First-principles data

Crystal; Symmetry; Case; Theory; Remark; Substitution energy [eV]
tetragonal BaMn2P2; I4/mmm, no. 139; As-for-P substitution, sublattice concentration 1/10; revPBE; doubtful: it includes the strain energy of another functional's geometry; 0.8
rock-salt NaCl; Fm-3m; S substituting for Cl, 1 in 16; PBE; -; 3.5
orthorhombic ordered Ge0.75Si0.25; Pmn2_1, no. 31; B-for-Si substitution, sublattice concentration 1/8; PBE+D3(BJ); doubtful: it includes the strain energy of another functional's geometry; 0.7
rhombohedral InGaNAs; R3m, no. 160; O-for-N substitution, sublattice concentration 1/7; MACE-MPA-0 (machine-learned potential); -; -2.8
monoclinic SnGe2O6; C2/c, no. 15; Bi-for-Sn substitution, sublattice concentration 1/4; PBEsol; -; 2.4
rhombohedral InGa2N3; R3, no. 146; Cd-for-In substitution (site 2 of 2), sublattice concentration 1/4; PBE+D3; doubtful: it includes the strain energy of another functional's geometry; 2.0
SnBiSbTe4; -; Al-for-Sn substitution in a sheet, sublattice concentration 1/4; PBE; -; 0.5
trigonal In2CS; P3m1, no. 156; Ti-for-In substitution (4-fold site), (0001) biaxial strain ε_∥ = +1% (ordered-cell indexing), 1 of 18 sublattice sites; r²SCAN; -; -1.1
3R-CuInO2; -; Co-for-In substitution, sublattice concentration 1/7; BLYP; doubtful: it includes the strain energy of another functional's geometry; 2.0
trigonal ordered In0.5Ga0.5As; P3m1, no. 156; Si-for-As substitution (next to 1 Ga and 3 In), sublattice concentration 1/18; WC; doubtful: it includes the strain energy of another functional's geometry; 1.4
trigonal MgCu3S2Se2; P3m1, no. 156; Ag-for-Mg substitution, sublattice concentration 1/4; PET-OMat-S (machine-learned potential); -; 3.0
tetragonal RhO2; P4_2/mnm, no. 136; N-for-O substitution, sublattice concentration 1/16; r²SCAN; -; 2.5
trigonal ordered AlTe0.5Se0.25S0.25; P3m1, no. 156; Zn-for-Al substitution (site 2 of 4), sublattice concentration 1/16; PBEsol; doubtful: it includes the strain energy of another functional's geometry; 0.7
Al8Se5S3; Pm; Ge substituting for Al (site 7 of 8), 1 in 16; MACE-MPA-0 (machine-learned potential); doubtful: it includes the strain energy of another functional's geometry; 1.2
Na3OCl; Pm-3m; Li substituting for Na, 1 in 24; MACE-MPA-0+D3(BJ) (machine-learned potential); -; -0.5
cubic Zr3VC4; Pm-3m, no. 221; Sc-for-vanadium substitution, sublattice concentration 1/4; PBEsol; -; -1.9